Computed values

Crystal & Space group & Method & Electron effective mass at 13° from [10−1] [m_0] & Electron effective mass along b [m_0] & Electron effective mass at 18° from [101] [m_0] \\
\hline
thallium erbium bismuth selenide Tl3ErBi2Se6 & C2/m & r²SCAN+rVV10 & 0.18 & 0.33 & 0.39 \\